First-principles data

compound & space group & case & theory & remark & result \\
\hline
VNi$_6$Si & P4/mmm & $\mathrm{Pt_{Ni}}$ defect (next to 8 Ni and 4 Si), x_Pt = 16.7% & TM & doubtful: the average over energy may be far from the value at the Fermi level itself, and can even change the other way & average DOS within approximately ±0.4 eV of the Fermi level 0.877 states/eV per atom \\
MgZnIn$_2$Si$_2$N$_6$ & P1 & - & r2SCAN & - & CBM effective mass 0.27 m_0 \\
B2 VRu(110) surface & Pm$\bar{3}$m & 10.5 Å thick film & rVV10 & - & average DOS within approximately ±0.2 eV of the Fermi level 1.258 states/eV per atom \\
Zr$_2$Ni$_4$ZnAl & P$\bar{3}$m1 & - & PBEsol & - & average DOS within approximately ±0.2 eV of the Fermi level 0.700 states/eV per atom; shear modulus (VRH average) 59.89 GPa; Young's modulus (Voigt–Reuss–Hill average) 159.9 GPa; second-order elastic constant C$_{11}$ 248.8 GPa; second-order elastic constant C$_{12}$ 129.5 GPa; second-order elastic constant C$_{13}$ 113.0 GPa \\
Ti$_2$AgCu$_3$ & P3m1 & $\mathrm{Zn_{Ag}}$ defect, on 1 of 9 sublattice sites & optPBE-vdW & - & average DOS within approximately ±0.4 eV of the Fermi level 0.743 states/eV per atom \\
TiRuIr$_2$O$_8$ & Imm2 & - & MS-PBEl & - & volume per atom 10.8 Å^3/atom \\
CuTa2O6 & Imm2 & (100) surface, 11.3 Å film & SevenNet-l3i5+D3(BJ) (machine-learned potential) & - & surface energy per unit area 1.09 J/m2 \\
Sn$_2$Cd$_2$PbSeTe$_4$ & Cmmm & - & r2SCAN & - & mean nearest-neighbour (NN) distance of cadmium for a coordination number of 6 3.101 Å \\
HfSn$_2$S$_2$Te$_4$ & Cm & - & LDA & - & average DOS within approximately ±0.4 eV of the Fermi level 0.454 states/eV per atom \\
Ba$_4$SO$_3$ & P$\bar{4}$3m & - & HSE06 & - & formation enthalpy -2.38 eV/atom \\
(100)-oriented MgAuCu2 surface & I4/mmm & 3.9-Å-thick slab & HSE06 & - & calculated E$_g$ 0.00 eV \\
CsRbScAgF$_6$ & R3 & - & LDA & doubtful & direction-averaged hole mass m$_h$ (harmonic mean) 2.258 m_0 \\
ErMn$_2$Ge$_2$(100) surface & I4/mmm & 3.9 Å thick film & PBEsol & - & net magnetization 1.72 μ_B/atom \\
A15 Nb3Pt & Pm-3n & Si substituting for Pt, 1 in 8 & HSE06 & - & energy of substitution -0.55 eV \\
Ga6AlN7 & R3m & Ge substituting for Ga (site 5 of 6), 5.56% Ge & r2SCAN & - & cell length a 3.175 Å; c-axis lattice parameter 54.47 Å; average distance from the dopant site to its 4 nearest neighbors 1.901 Å; atomic volume change ΔΩ/Ω$_0$ 0.793 % \\
TiMnIrZn & - & (110) surface slab, t ≈ 8 Å, outermost Ti atoms replaced with Zr & PBEsol & - & calculated E$_g$ 0.00 eV \\
Nb4Au & C2/m & (001) surface, 16.2 Å film & PET-OMat-S (machine-learned potential) & - & surface energy per unit area 1.96 J/m2 \\
Ti$_4$NbN$_4$ & I4/m & $\mathrm{V_{Nb}}^{0}$ defect, 36 atoms/cell & HSE06 & - & average DOS within approximately ±0.4 eV of the Fermi level 0.298 states/eV per atom \\
BaCuZn2 & R-3m & (11-20) surface, 8.5 Å film & PBEsol & - & surface energy per unit area 0.83 J/m2 \\
YbCeSe3 & Cmcm & (100) surface, 6.0 Å film & PBEsol & - & CBM depth below vacuum 4.73 eV \\
Sc$_2$ZrAl$_5$ & I4/mmm & $\mathrm{V_{Zr}}^{0}$ defect, 32 atoms/cell & PBEsol & doubtful: it relaxed to a cell whose proportions differ from the given one's by over 8% & average DOS within approximately ±0.4 eV of the Fermi level 0.543 states/eV per atom \\
La$_4$InGa$_3$ & R$\bar{3}$m & - & r2SCAN & - & cell length a 5.399 Å; c-axis lattice parameter 26.46 Å; crystal density 6.560 g/cm³; mean nearest-neighbour (NN) spacing 3.238 Å; minimum distance between any two atoms 3.181 Å \\
AlB$_3$N$_4$(11$\bar{2}$0) surface & R3m & 4.0 Å thick film & PBEsol & - & CBM depth below vacuum 4.61 eV \\
W$_3$AlO$_8$ & P$\bar{1}$ & $\mathrm{S_{O}}$ defect (site 2 of 8), on 1 of 32 sublattice sites & r2SCAN & - & energy of substitution 4.62 eV \\